{"compound": "CH3CHCHNCH3 adsorbate on Al/Cu-terminated θ-phase CuAl2(101)", "method": "RPBE//rev-vdW-DF2", "remark": "the same calculation in rev-vdW-DF2 missed its lab check", "E_form (ref. CH4(g), NH3(g), H2(g)) [eV]": 4.67}
{"compound": "an N vacancy near the interface of pseudomorphic Al0.5Ga0.5N on GaN(0001)", "system": "3.5 Å into the Al0.5Ga0.5N from interface 1, the Ga face, (0001), of GaN against Al0.5Ga0.5N, at a site bonded to 2 Al + 2 Ga, Fermi level at the VBM of GaN, against N2 molecules", "method": "HISS", "remark": "one site in one model; not checked against measurements", "formation energy, charge state +3 [eV]": -0.45, "formation energy, charge state +2 [eV]": 0.71, "formation energy, charge state +1 [eV]": 1.71, "formation energy, charge state 0 [eV]": 5.54, "formation energy, charge state -1 [eV]": 9.67}
{"compound": "SiH2CH3 on δ-Ni2Si(100) in the b < a < c setting, Ni-terminated, precovered with CO (5.7 nm⁻²)", "system": "1.05 nm² cell", "method": "RPBE//rev-vdW-DF2", "remark": "the same calculation in rev-vdW-DF2 missed its lab check on clean surfaces; the layer rearranges into a higher form than its reference, and a lower one may exist", "E_form (ref. CH4(g), SiH4(g), H2(g)) [eV]": 0.03, "adsorption energy relative to that on the clean surface (positive = destabilized) [eV]": 0.96}
{"compound": "CH3CHOH on Rh(111) in the presence of preadsorbed acac (1.9 ligands/nm²)", "system": "1.57 nm² cell, acac: acetylacetonate", "method": "r2SCAN+rVV10//rev-vdW-DF2", "remark": "the same calculation in rev-vdW-DF2 missed its lab check on clean surfaces; the slab's lower magnetic state isn't used", "E_form (ref. CH4(g), H2O(g), H2(g)) [eV]": 1.45}
{"compound": "O vacancy near the interface between amorphous Al2O3 and monolayer WSe2, Al2O3 on top", "system": "5.5 Å into the amorphous Al2O3 from interface 2, at a site bonded to 3 Al, Fermi level at the VBM of monolayer WSe2, against O2 molecules", "method": "HISS", "remark": "one site in one model; includes a wider rearrangement of the stack; an unsure charge correction; a lower structure may be missing; not checked against measurements", "formation energy, charge state +2 [eV]": 3.11}
{"compound": "atomic Ru adsorbed on Al/Ru-terminated RuAl(110)", "method": "optB88-vdW//rev-vdW-DF2", "remark": "the same calculation in rev-vdW-DF2 missed its lab check", "formation energy with respect to Ru(s) [eV]": 1.46}
{"compound": "N(CH3)2 adsorbed on the mixed aluminum/rhodium-terminated (110) face of RhAl already covered with 5.9 phosphorus atoms per square nanometer", "system": "1.01 nm² cell", "method": "rev-vdW-DF2", "remark": "this method missed its lab check on clean surfaces; the surface itself rearranges", "E_form (ref. CH4(g), NH3(g), H2(g)) [eV]": 1.21, "adsorption energy relative to that on the clean surface (positive = destabilized) [eV]": -0.14}
{"compound": "interstitial oxygen in amorphous indium gallium zinc oxide (In:Ga:Zn = 5:1:3)", "system": "at a site where it rests at charge 0 as a peroxide ion, with O bonded to Zn at 1.97 Å, In at 2.35 Å, and O bonded to In at 2.11 Å, In at 2.16 Å, Fermi level at the conduction band minimum, against ½O2", "method": "DD-PBE0", "remark": "a learned potential made the glass; not checked against measurements, and a related check on crystals missed; one site in one model", "formation energy of the defect in the -2 charge state [eV]": -0.85}
{"compound": "C on Si's site near the interface of SiO2 on Si(001) (model 3)", "system": "1.4 Å into the amorphous SiO2 from interface 2, at a site bonded to 4 O, Fermi level at the VBM of Si, against graphite and Si", "method": "HSE06", "remark": "one site in one model; not checked against measurements", "formation energy, charge state 0 [eV]": 7.41, "formation energy, charge state -1 [eV]": 10.08}
{"compound": "Al(Me-amd)I adsorbed on Al-terminated NiAl(100)", "system": "Me-amd: N,N'-dimethylacetamidinate", "method": "optB88-vdW//rev-vdW-DF2", "remark": "the same calculation in rev-vdW-DF2 missed its lab check; some starts fell apart, so it may be short-lived", "formation energy (reference states: Al(s), CH4(g), NH3(g), HI(g), H2(g)) [eV]": -0.97}
{"compound": "atomic Si adsorbed on Co/Si-terminated CoSi2(110)", "method": "optB88-vdW//rev-vdW-DF2", "remark": "the same calculation in rev-vdW-DF2 missed its lab check", "formation energy relative to SiH4(g) and H2(g) [eV]": -0.13}
{"compound": "H interstitial near the interface between HfO2/SiO2 and Si0.75Ge0.25(001) strained to Si", "system": "1.3 Å into the amorphous SiO2 from interface 1, the upper (001) face of Si0.75Ge0.25 against SiO2, bonded to 1 Si at charge +1, bonded to 1 Si at charge -1, Fermi level at the VBM of Si0.75Ge0.25, against H2 molecules", "method": "HSE06", "remark": "one site in one model; its rebonding leaves an atom further out short of a bond; not converged with the cell's size; not checked against measurements", "formation energy, charge state +1 [eV]": 1.07}
{"compound": "interstitial F in non-crystalline In-Zn oxide of metal ratio In:Zn = 2:1", "system": "at a site where it rests at charge -1 as a fluoride ion, with F bonded to Zn at 1.95 Å, In at 2.30 Å, Zn at 2.47 Å, Fermi level at the conduction band minimum, against ½F2", "method": "HSE06 (relaxed in HSE06)", "remark": "a learned potential made the glass; not checked against measurements; one site in one model; includes a lasting rearrangement of the glass", "formation energy of the defect in the -1 charge state [eV]": -3.08}
{"compound": "O vacancy in amorphous In–W–Zn–O with a cation ratio In:W:Zn of 3:1:2", "system": "mean over 3 sites with 2 In + 1 Zn around the O site, Fermi level at the conduction band minimum, against ½O2", "method": "HSE06", "remark": "a learned potential made the glass; not checked against measurements; single trapped electrons weren't searched, and may be lower in hybrids", "formation energy of the defect in the +2 charge state [eV]": 3.87}
{"compound": "extra H atom at an interstitial site near the amorphous Al2O3/amorphous Si3N4 interface", "system": "3.8 Å into the amorphous Si3N4 from interface 2, bonded to 1 N at charge +1, bonded to 1 Si at charge -1, Fermi level at the VBM of amorphous Si3N4, against H2 molecules", "method": "r2SCAN", "remark": "one site in one model; not converged with the cell's size; its depth differs with its charge; not checked against measurements", "formation energy, charge state -1 [eV]": 1.21}
{"compound": "CH3CH(CH2)NC(CH3)NCH(CH3)CH3 on (010)-oriented NiSi with a mixed Ni/Si terminating layer (crystal axes chosen so that b < a < c)", "method": "optB88-vdW//rev-vdW-DF2", "remark": "the same calculation in rev-vdW-DF2 missed its lab check", "E_form (ref. CH4(g), NH3(g), H2(g)) [eV]": 4.27}